DFT results

O4SnZr (space group P2/c, No. 13) (temperature: 900, bands: hse06, carriers: electrons, doping: 19) was studied in strained cells' levels (r2SCAN, without spin-orbit coupling), where its electrons' deformation potential equals 4.4 eV.